Calculated properties

scalar-relativistic r²SCAN run on helium–oxygen neutral-atom pair in isolation, lowest electronic state found, head-on collision, vs. center-of-mass energy (remark: not checked against measurements) finished: closest-approach distance at 1000 eV = 0.1225 angstrom, closest-approach distance at 3000 eV = 0.0556 angstrom
PBEsol on HSE06 geometries run on sapphire (Al₂O₃), Zr atom occupying an Al lattice site (Zr_Al), charge 0, spin 1/2, about C1 symmetry, nucleus: Zr with 6 O at 1.99 to 2.19 Å, part of the defect and with the most spin (remark: hardly checked against measurements for such a metal; much of the isotropic part may be the PAW potential's error; the isotropic part is numerically unsure by about 3 MHz; the orbital term is left out, and may be large; the isotropic part lacks core polarization) finished: isotropic component of the ⁹¹Zr hyperfine tensor = 97.7 MHz
a collision-limit estimate on CCSD(T)//PBE0-D3(BJ) run on gas-phase reaction [GaH2(SH)]2 → 2 GaH2(SH) (remark: not checked against measurements) finished: upper bound on log10(k∞/s⁻¹) at 200 °C = 5.4, upper bound on log10(k∞/s⁻¹) at 300 °C = 7.8, upper bound on log10(k∞/s⁻¹) at 400 °C = 9.4
harmonic transition-state theory on rev-vdW-DF2 run on AlF₂I* -> AlF₂* + I* on γ-TiAl(110) with Al termination (remark: this method missed its lab check on barriers) finished: log10 of the rate constant of the forward reaction in s⁻¹ at 200 °C = 10.2, log10 of the rate constant of the forward reaction in s⁻¹ at 300 °C = 10.7, log10 of the rate constant of the forward reaction in s⁻¹ at 400 °C = 11.0, 300 °C reverse rate constant per site at unit coverages, log10(k/s⁻¹) = 12.2, log10 of the fraction of gas-phase collisions with the surface that lead to reaction at 300 °C = 0.0
r²SCAN on r²SCAN+rVV10 geometries run on clean Pt(111) surface, Ru atom (in C5H5Ru; bonded to 5 C, and to 4 Pt of the surface) of the adsorbed product of the step RuCp2 → Ru(C5H5)* + C5H5*, coverage = 0.94/nm2 (remark: the program warned about the relaxation's electronic state; the product may have lower forms) finished: ground-state partial charge on Ru from Bader analysis = 0.56 e, Ru Bader charge (core-hole state, incl. hole charge) = 0.23 e, change in adsorbate Bader electron population from the ground state to the core-hole state (overestimates electron transfer) = 1.14
DFT (r2SCAN) run on amorphous InGaZnO4 (cooled at 270 K/ps), 16 O atoms (those within 4 Å of the defect) at an O vacancy holding one H (charge +1; as H on metal; the missing O was bonded to 2 In, 1 Ga and 1 Zn; nearest metals In at 2.0 Å, Zn at 2.2 Å, In at 2.8 Å, Ga at 3.3 Å and Ga at 3.5 Å) (remark: not checked against measurements; a learned potential made the glass; includes a lasting rearrangement of the glass; without the cell's charged background, about 0.2 eV higher per unit of positive charge) finished: average initial-state O 1s core-level binding energy shift relative to the same atoms in the defect-free structure = -0.05 eV
optB88-vdW on rev-vdW-DF2 geometries run on bare Co(0001), ordered monolayer of the phosphonic acid C6H7O3P (R-PO(OH)2 → RPO3* + H2, R = phenyl), 3.81 molecules per nm², 2 per cell (remark: not checked against measurements; uncertain by about 0.2 μB) finished: spin moment of the ferromagnetic slab after coating minus that before = 0.2 μB per molecule
DFT (r2SCAN) run on substitutional fluorine impurity (F_O) in amorphous In-Ga-Zn-O of composition In:Ga:Zn = 10:1:1, charge -1, as a fluoride ion, with two electrons trapped near it, with F bonded to In at 2.15 Å, In at 2.24 Å (remark: a learned potential made the glass; in a larger cell the conduction band may take its electrons) finished: maximum harmonic wavenumber ν̃_max of the defect atoms, host held fixed = 355 cm^-1, Bader charge q_Bader of that F = -0.81 e
RPBE run on lone Cu adatom at a step of Al(100) whose edge runs along a close-packed row finished: adsorption energy difference between the foot of the step and the terrace (step minus terrace, negative if the step is favored) = -0.126 eV
PBEsol + transition-state theory with r²SCAN vibrations run on NiAl intermetallic (Pm3̄m), stoichiometric compound (remark: the same calculation in r2SCAN missed its lab check on diffusion in compounds; a lower path may exist) finished: E_a(D_f.u., 300 °C) for net transport of whole formula units, non-tracer = 3.30 eV, common logarithm of the net-transport formula-unit diffusivity (not a tracer diffusivity) in cm²/s at 100 °C = -45.0, common logarithm of the net-transport formula-unit diffusivity (not a tracer diffusivity) in cm²/s at 300 °C = -29.4, common logarithm of the net-transport formula-unit diffusivity (not a tracer diffusivity) in cm²/s at 400 °C = -25.1
r²SCAN+rVV10//rev-vdW-DF2 run on H atom transfer from adsorbed CH₂CHC to the Al-terminated Al₃Ta(110) surface, leaving CHCHC* (remark: the same calculation in rev-vdW-DF2 missed its lab check) finished: barrier height from the adsorbed reactant to the transition state = 1.30 eV
ωB97M-V//ωB97X-D3(BJ) run on gas-phase ion-pair formation e⁻ + Ta(NtBu)F → TaF⁻ + NtBu⁺ (rearranged) + e⁻ (remark: not checked against measurements; spin-contaminated) finished: thermochemical reaction threshold ΔE(0 K) = 11.20 eV